DFT results

Formula; Symmetry; Case; Functional; Remark; Result
monoclinic CuNOF6; C2, monoclinic; -; r2SCAN+U+rVV10; -; net magnetization 0.00 μ_B/atom
tetragonal NaInTe2 (sodium indium telluride); I4/mcm, tetragonal; -; r2SCAN+rVV10; -; low-frequency dielectric constant 19.0
rhombohedral PdAuH (palladium gold hydride); R3m, rhombohedral; -; anisotropic Eliashberg theory in r2SCAN; -; anisotropic Eliashberg T_c (r2SCAN) 0.0 K
hexagonal ZrTa3NbN6 (zirconium tantalum niobium nitride); P6322, hexagonal; (20-23) facet; r2SCAN; -; surface energy γ 2.41 J m-2
monoclinic Nd3Mn5O14 (neodymium manganese oxide); Cm, monoclinic; temperature: 300; Boltzmann equation in PET-OMat, on a structure that the potential relaxed and DFT didn't; -; "off-diagonal share of the lattice thermal conductivity at 300 K in an MLIP-based BTE calculation 34.99 %; relative contribution of four-phonon processes to the scattering of heat-carrying modes at 300 K, from the Boltzmann transport equation with a machine-learned potential 10.4 %; phonon mean free path at 50% cumulative lattice thermal conductivity at 300 K (BTE, machine-learning potential) 6.7 nm; κ_lat (a axis, 300 K, MLIP-BTE) 2.41 W m⁻¹ K⁻¹; b-axis lattice thermal conductivity at 300 K (machine-learned interatomic potential, phonon BTE) 1.57 W m⁻¹ K⁻¹; lattice thermal conductivity along [001] at 300 K obtained by solving the BTE with MLIP force constants 2.12 W m⁻¹ K⁻¹"
cubic intermetallic Ti3W; Fm-3m, cubic; (110) facet; r2SCAN; -; WF 4.19 eV
trigonal Li15Al2N2 (lithium aluminum nitride); P3m1, trigonal; -; r2SCAN; -; calculated band gap 0.00 eV
tetragonal AgMgBeAlTe4; I-4, tetragonal; -; HSE06; -; net magnetization 0.00 μ_B/atom
cubic CuRu2O4 (copper ruthenium oxide); Fd-3m, cubic; -; r2SCAN; -; "largest local moment 0.89 Bohr magnetons; magnetization 0.46 T; Fermi-level spin polarization magnitude 100 %; lowest energy among non-FM spin configurations, referenced to FM 26 meV per magnetic atom"
tetragonal BaSm2PtO5 (barium samarium platinum oxide); P4/mbm, tetragonal; -; r2SCAN; 4f moments left out; net magnetization 0.00 μ_B/atom
Pt4SeS3; P-4m2; -; r2SCAN; -; formation energy -0.49 eV/atom
cubic intermetallic YRh2In; Fm-3m, cubic; (331) facet; r2SCAN; -; surface energy γ 1.53 J m-2